Simulation summary

Task: estimate the r2SCAN+rVV10 result for a zero-bias junction of FE Hf0.5Zr0.5O2(001) (Pca2_1) with O-terminated IrO2(100) on both sides (6 cation planes thick, ordered alloy, rutile IrO2 strained to fit the film, abrupt single-domain model, polarization counted from cubic fluorite, polarity named as it started, at the interface that the polarization points away from) (remark: not checked against measurements; the film distorted out of its phase; the film reconstructed here).
Answer: areal density of Zr(film)–O(electrode) contacts 5.0 per nm², minimum distance between Zr in the film and O in the electrode 2.12 Å, mean contact distance between the film's zirconium and the electrode's oxygen atoms 2.30 Å, areal density of Zr(film)–Ir(electrode) contacts 7.6 per nm², minimum distance between Zr in the film and Ir in the electrode 2.84 Å and mean contact distance between the film's zirconium and the electrode's iridium atoms 3.36 Å